Computed values

crystal, space group, system, method, remark, result
Cu2HgSnSe2Te2, Fmm2, +0.5% uniaxial strain along [010], DFT-PBEsol, -, lowest zone-center optical phonon frequency (negative if imaginary) 33.31 1/cm
Ag2ZnSiS4, "I-4, #82", "uniaxial ε_[110] = +1.6%, ε_⊥ = 0", DFT-r2SCAN, without LO-TO splitting, maximum zone-center phonon frequency (no LO-TO splitting) 489 1/cm
ordered LiMg0.5Cd0.5Sb, "P-4m2, #115", -, LAK, -, heat of formation -0.50 eV atom⁻¹
KZn2GaSe4, "I-4, #82", -, MACE-MPA-0 (machine-learned potential), -, heat of formation -0.68 eV atom⁻¹